DFT results

| crystal | space group | case | method | remark | result | experimental value |
|---|---|---|---|---|---|---|
| Ag8HgCd15Al8S32 | I-4, no. 82 | - | r²SCANh | - | net magnetic moment μ 0.00 Bohr magnetons per atom | - |
| Li5Cu2Ge2 | P-3m1, no. 164 | (0001) face | r2SCAN | - | adsorption energy of the undissociated H2O molecule with the r²SCAN meta-GGA -0.58 eV | - |
| Y10RhAl3 | P6_3/mmc, no. 194 | - | r2SCAN | - | volume per atom 27.6 A^3/atom | - |
| AgGaOS | P2_1/c, no. 14 | - | r2SCAN | - | mass density 5.11 g/cc; ΔE vs. competing phases 103 meV/atom; E_coh 3.89 eV/atom | - |
| La2NiP | Cmcm, no. 63 | - | r²SCAN+rVV10 | - | volume per atom 26.0 A^3/atom | - |
| Tl2Cu2SnTe4 | Fmm2, no. 42 | - | r2SCAN | - | E_f -0.23 eV/atom | - |
| clausthalite (lead monoselenide) | - | H_i defect | the study of a defect (r²SCAN+rVV10, against HSE06's band edges) | - | E_form (mid-gap Fermi level, growth conditions favoring the defect) 1.71 eV | - |
| Sc2Mg2Cu | I4/mmm | interstitial N | r2SCAN | - | N binding energy (one added atom) 3.04 eV; V(host + one N atom) − V(host) 3.0 Å^3; change in the cell's net magnetic moment due to a single nitrogen interstitial 0.00 μ_B | - |
| LiSc4O5 | I4/m | (310) surface | r2SCAN | - | surface energy σ 1.14 J m⁻² | - |
| zircon-type scandium orthovanadate | - | Vac_V[0] defect, V-rich | r2SCAN | - | E_form 12.67 eV | - |
| CaGaP | P4/nmm | (210) surface | r2SCAN | - | electron work function 3.75 eV | - |
| CuGe2As3 | Cc, no. 9 | - | r²SCAN+rVV10 | - | mass density 5.53 g/cc; ΔE vs. competing phases -8 meV/atom; E_coh 3.63 eV/atom | - |
| Ba3SnN | P4/mmm, no. 123 | - | r2SCAN | - | bulk modulus B 37 GPa | - |
| Ca2CuGa | Pmc21 | - | r²SCAN+rVV10 | - | mass density 3.55 g/cc; ΔE vs. competing phases 35 meV/atom; E_coh 3.19 eV/atom; DOS(E_F) 0.56 per eV per atom | - |
| Sr-gehlenite (Sr2Al2SiO7) | Cmm2, no. 35 | - | r2SCAN | - | E_f -3.31 eV/atom | Sr2Al2SiO7 (P-421m): formation enthalpy = -941.83 kcal/mol (298 K) |
| La3U2O10 | C2/m, no. 12 | - | HSE06 | - | theoretical band gap 2.53 eV | - |
| AgCd2AlS4 | I-42m, no. 121 | - | DD-RSH-CAM with spin-orbit coupling | - | theoretical band gap 3.13 eV | - |
| Al5As3Se3 | Cm, no. 8 | (33-1) face | r2SCAN | - | surface energy σ 0.70 J m⁻² | - |
| Cs10Mo6N15 | R-3c | - | r2SCAN | - | mass density 4.90 g/cc; ΔE vs. competing phases -61 meV/atom; E_coh 4.23 eV/atom; DOS(E_F) 0.20 per eV per atom | - |
| NaLuO2 | R-3m, no. 166 | (10-14) face | r²SCAN+rVV10 | - | surface energy σ 1.04 J m⁻² | - |
| KLaSiS4 | P21 | - | HSE06 | - | theoretical band gap 3.81 eV | - |
| Y2SiSe | R-3m | - | r²SCAN+rVV10 | - | net magnetic moment μ 0.00 Bohr magnetons per atom | - |
| Sr5Cd3 | I4/mcm, no. 140 | - | r²SCANh | - | E_f -0.26 eV/atom | - |
| LaLu3S6 | P2_1/m, no. 11 | - | r2SCAN | no self-trapped carrier was found | E_ST (hole) 0.00 eV | - |